Simulation summary

We ran rev-vdW-DF2 on the reaction (CH3)2NNH2* → N(CH3)2* + NH2* on Ir(111) precovered with 7.8 NH per nm² (1.03 nm² cell) (remark: this method missed its lab check on clean surfaces' barriers; the layer has a lower arrangement that the search missed) and found that its activation barrier from the adsorbed reactant is 0.71 eV.
We ran rev-vdW-DF2 on the dissociation of adsorbed CH3CH2I into CH3CHI* and H* on Ru(0001) bearing 2.9 trimethylenemethane per nm² (1.02 nm² cell, tmm: trimethylenemethane) (remark: this method missed its lab check on clean surfaces' barriers; further bonds break past the saddle) and found that its activation barrier from the adsorbed reactant is 1.36 eV, its reverse activation barrier from the separately adsorbed products is 1.03 eV and its energy of the transition state relative to the gas-phase reactant is 1.00 eV.
When the reaction Rh(C2H4)2(acac)* → Rh(C2H4)(acac)* + C2H4* on Rh(111) precovered with 5.7 NH per nm² (1.57 nm² cell, acac: acetylacetonate) is calculated with rev-vdW-DF2 (remark: this method missed its lab check on clean surfaces' barriers; the barrier may be far too high, as the path may not begin at the reactant's lowest pose; DFT didn't follow the whole path), the activation barrier from the adsorbed reactant is 1.26 eV.
When the loss of one Cl atom from adsorbed MoOCl3 to the Mo(110) surface, leaving MoOCl2* and Cl*, at a zinc precoverage of 14.3 atoms per nm² (1.12 nm² cell) is calculated with RPBE//rev-vdW-DF2, the activation barrier from the adsorbed reactant is 0.30 eV, the energy of the transition state relative to the gas-phase reactant is -0.13 eV and the energy of the transition state less that on the clean surface, both relative to the gas is 2.88 eV.